Simulation summary

According to DFT-r2SCAN, KZn4P3 (R-3m) has a density of 4.10 g/cm³, an energy above competing phases of -8 meV/atom and a cohesive energy of 2.52 eV/atom. According to r2SCAN+U, VFeLiO4 (Imma, No. 74) has a density of 4.23 g/cm³. At the DFT-r2SCAN level, RuLaGe (P4/nmm, No. 129) shows a density of 7.80 g/cm³, an energy above competing phases of -23 meV/atom, a cohesive energy of 5.45 eV/atom and a states at Fermi level of 0.81 per eV per atom. At the r2SCAN+rVV10 level, Zn4MgTe5 (I-4, No. 82) shows a density of 5.27 g/cm³, an energy above competing phases of 10 meV/atom and a cohesive energy of 2.73 eV/atom. At the r2SCAN+rVV10 level, K2TiAs2 (Ibam) shows a density of 2.98 g/cm³, an energy above competing phases of -31 meV/atom and a cohesive energy of 3.38 eV/atom. According to r2SCAN+rVV10, CsTaO3 (C2/m) has a density of 6.88 g/cm³, an energy above competing phases of 3 meV/atom and a cohesive energy of 6.43 eV/atom. At the DFT-r2SCAN level, ZnBaO2 (P3121, No. 152) shows a density of 5.80 g/cm³, an energy above competing phases of -11 meV/atom and a cohesive energy of 4.56 eV/atom. According to DFT-r2SCAN, Tl2Ti3B4 (R-3m, No. 166) has a density of 8.57 g/cm³, a cohesive energy of 5.41 eV/atom and a states at Fermi level of 0.473 per eV per atom.